Calculated properties

Q: What does LDA give for sodium monoxide [Pn-3m]?
A: The C11 is 30.98 GPa, the C12 is 39.60 GPa and the C44 is 14.47 GPa.

Q: What does PET-OMAD-S (machine-learned potential) give for TaGe [F-43m]?
A: The C11 is 114.2 GPa, the C12 is 93.50 GPa and the C44 is 0.23 GPa.